First-principles data

Al(CH3CH(CH2)CH3)2(dmap) adsorbed on Al/Ni-terminated NiAl(110), dmap: 1-dimethylamino-2-propoxide
functional: rev-vdW-DF2
nearest surface Ni distance from adsorbate Al: 2.51 angstrom
minimum Al-Al bond length between adsorbate and surface: 3.01 angstrom
nearest surface Al distance from adsorbate O: 1.87 angstrom
nearest surface Al distance from adsorbate N: 2.31 angstrom
longest intra-adsorbate Al-C bond length: 2.02 angstrom
longest C-C bond length in the adsorbate: 1.54 angstrom